monoclinic Li$_{2}$B$_{2}$STe$_{2}$Se in C2, monoclinic was studied in PBEsol (remark: without LO-TO splitting), where its highest zone-center phonon frequency equals 635 cm⁻¹.

orthorhombic TlCl in Cmcm, orthorhombic was studied in r2SCAN, where its calculated band gap equals 2.6 eV. Experimentally, TlCl (CsCl structure, Pm-3m) has a band gap of 3.25 eV (4.2 K, indirect, X6+ to R6-).

rhombohedral Ti$_{2}$Ru$_{3}$P$_{2}$ in R3m, rhombohedral was studied in PET-MAD-S 1.6 (machine-learned potential), where its volume equals 14 Å³ per atom.

Within PBEsol, tetragonal Ni$_{2}$CuSn in I4/mmm, tetragonal is found to have a formation energy of -0.2 eV per atom.